First-principles data

compound, symmetry, system, method, remark, result
Au4Pd4Mn, I4/mmm, 197Au Mössbauer effect, r2SCAN, -, Mössbauer quadrupole splitting of gold 0.67 mm/s; EFG tensor eigenvalue Vzz for Au 6.30 ×10²¹ V/m²; electric field gradient asymmetry η at the gold nucleus 0.10
AgCoLa2N, P4/mmm, -, r2SCAN + SOC, -, MCA constant 0.077 MJ/m³; MCA energy 0.050 meV per magnetic atom
HgCd4Se5, R3m, holes, HSE06 + SOC, -, highest power factor normalised by the relaxation time at room temperature 3.3 ×10¹⁰ W/(m K² s); highest power factor normalised by the relaxation time at 600 K 12 ×10¹⁰ W/(m K² s); highest power factor normalised by the relaxation time at 900 K 24 ×10¹⁰ W/(m K² s)
Ga2AuAgBa, Imm2, 197Au Mössbauer effect, r2SCAN, -, Mössbauer quadrupole splitting of gold 2.28 mm/s; EFG tensor eigenvalue Vzz for Au 21.2 ×10²¹ V/m²; electric field gradient asymmetry η at the gold nucleus 0.27
FeRh, R-3m, -, r2SCAN + SOC, -, orbital moment of Fe for c-axis magnetisation 0.069 Bohr magnetons; μ_orb of Fe (spins ∥ a) 0.051 Bohr magnetons
CrLuOS2, C2/m, -, r2SCAN, -, Curie transition temperature 75 K; magnetic ordering temperature in the mean-field approximation 122 K; asymptotic Curie temperature 122 K; spin-wave stiffness coefficient 40 meV Å²; exchange stiffness A 0.62 pJ/m
ordered BeTe0.5S0.5, I-42d, -, r2SCAN, signs depend on the cell's orientation, electro-optical coefficient r41 -0.33 pm/V
bilayer with BiBrTe on top of arsenene, -, -, r2SCAN+rVV10 with HSE06 band edges, -, CBO (BiBrTe relative to arsenene) -1.061 eV
Ir2MnTi, P4/mmm, -, r2SCAN, -, EFG tensor eigenvalue Vzz for Ir 15.0 ×10²¹ V/m²; electric field gradient asymmetry η at the iridium nucleus 0.33; Ir quadrupolar coupling constant CQ (absolute value) 296 MHz; highest nuclear quadrupole resonance frequency of iridium 151 MHz
Zn4AuMn, P6/mmm, -, r2SCAN, -, EFG tensor eigenvalue Vzz for Au -10.2 ×10²¹ V/m²; electric field gradient asymmetry η at the gold nucleus 0.00
Mg0.938Cr0.062O, Fm-3m, random solid solution, r2SCAN, -, ΔH_mix 11.2 meV per atom; regular solution parameter Ω 0.381 eV per shared site; total spin moment per atom 0.00 μ_B/atom; V/V_Vegard − 1 0.4 %
AuGe12Si16P3, P1, 197Au Mössbauer effect, r2SCAN, -, Mössbauer quadrupole splitting of gold -1.34 mm/s; EFG tensor eigenvalue Vzz for Au -12.4 ×10²¹ V/m²; electric field gradient asymmetry η at the gold nucleus 0.31
K2NiF4-type NiLa2O4, -, -, r2SCAN, -, slowest spin-wave velocity vsw 1.3 km s⁻¹
Nb2MgSe4, C2/m, -, r2SCAN, -, magnetization M 0.0 μ_B/atom
LaGe, Pnma, -, r2SCAN, -, Ge quadrupolar coupling constant CQ (absolute value) 54.0 MHz; highest nuclear quadrupole resonance frequency of germanium 8.87 MHz
I4/mmm MoSi2(001) on Cmcm HfSi2(010), -, -, r2SCAN+rVV10, -, separation work 3.01 J m⁻²; work function of MoSi2 minus that of HfSi2 0.14 eV
Hg2Tl2Se2S, P-1, -, r2SCAN+rVV10, -, EFG tensor eigenvalue Vzz for Hg 27.7 ×10²¹ V/m²; electric field gradient asymmetry η at the mercury nucleus 0.52; Hg quadrupolar coupling constant CQ (absolute value) 259 MHz; highest nuclear quadrupole resonance frequency of mercury 135 MHz
CuAuGa, Ama2, -, r2SCAN, -, Au quadrupolar coupling constant CQ (absolute value) 171 MHz; highest nuclear quadrupole resonance frequency of gold 85.4 MHz
Fe4Co8AlSi3, R-3m, -, r2SCAN + SOC, -, orbital moment of Al for c-axis magnetisation -0.002 Bohr magnetons; μ_orb of Al (spins ∥ a) -0.002 Bohr magnetons
Ga2Fe3, C2/m, -, r2SCAN, -, magnetization M 1.5 μ_B/atom
amorphous HfO2, -, Cu on Hf's site, HSE06, this method missed its lab check; a learned potential made the glass, "1σ site-to-site variation in the vertical trap level above EV, charge state change -1 to -2 0.37 eV; 1σ site-to-site variation in the vertical trap level above EV, charge state change -2 to -1 0.31 eV; 1σ site-to-site variation in the vertical trap level above EV, charge state change -2 to -3 0.54 eV; 1σ site-to-site variation in the vertical trap level above EV, charge state change -3 to -2 0.31 eV"
C22H18Br4O4, C2/m, -, r2SCAN+rVV10 shifted to the HSE06 gap, -, refractive index at 589 nm 2.33
amorphous Sb36Te64, -, -, r2SCAN with HSE06's shift, "a learned potential made the glass; this method failed a lab check: Tauc gap, between like materials", calculated Tauc optical gap 0.734 eV
Cu2Ba3O4F2, I4/mmm, -, r2SCAN, -, vibrational Helmholtz free energy at 298 K -1 meV per atom
zinc-blende GeSi, F-43m, Sr on Ge's site, HSE06, further charges may be stable, (0/−) CTL above the VBM 0.33 eV; (0/−) CTL below the CBM 0.77 eV; (−/2−) CTL above the VBM 0.77 eV; (−/2−) CTL below the CBM 0.33 eV
2H epsilon-GaSe, -, valence-band holes, r2SCAN + SOC, -, Seebeck coefficient S at T = 600 K and doping concentration 1e+21 cm⁻³ 42 μV/K
Mg2La3Ca2, Cmmm, -, r2SCAN, -, Drude plasma frequency 2.62 eV; root-mean-square Fermi velocity 3.02 ×10⁵ m/s; λ × ρ0 23.3 ×10⁻¹⁶ Ω m²; lowest Drude plasma frequency 1.84 eV; highest plasma frequency ωp in any direction 2.99 eV; ρλ along the most favorable axis 18.4 ×10⁻¹⁶ Ω m²
Zr6NiBr15, Im-3m, -, HSE06, -, calculated VBM–CBM gap 0.3 eV
AuCuPtPd, P4mm, -, r2SCAN, -, Au quadrupolar coupling constant CQ (absolute value) 51.2 MHz; highest nuclear quadrupole resonance frequency of gold 25.6 MHz
Ga2IrY, Cmcm, -, r2SCAN, -, EFG tensor eigenvalue Vzz for Ir 11.6 ×10²¹ V/m²; electric field gradient asymmetry η at the iridium nucleus 0.68; Ir quadrupolar coupling constant CQ (absolute value) 229 MHz; highest nuclear quadrupole resonance frequency of iridium 123 MHz
AuIrNi, P4/nmm, 193Ir Mössbauer effect, r2SCAN, -, Mössbauer quadrupole splitting of iridium 0.14 mm/s; EFG tensor eigenvalue Vzz for Ir 0.90 ×10²¹ V/m²; electric field gradient asymmetry η at the iridium nucleus 0.00
NiPt3, Pnma, -, r2SCAN, -, EFG tensor eigenvalue Vzz for Ni -0.66 ×10²¹ V/m²; electric field gradient asymmetry η at the nickel nucleus 0.74; Ni quadrupolar coupling constant CQ (absolute value) 2.60 MHz; highest nuclear quadrupole resonance frequency of nickel 1.41 MHz